PbHg3ZnTe5 [R3m] was studied in HSE06 hybrid DFT, where its electron effective mass m* equals 0.12 m_e.
Within r2SCAN meta-GGA, tetragonal Cu1 In1 Mn2 S4 [I$\bar{4}$2m, tetragonal] is found to have an electron effective mass m* of 0.35 m_e.
tetragonal Br5 Cs2 O1 Ta1 [I4mm, tetragonal] was studied in DFT-LDA, where its electron effective mass m* equals 0.87 m_e.
Sn2SiN4 [P21/m] was studied in MVS, where its electron effective mass m* equals 0.26 m_e.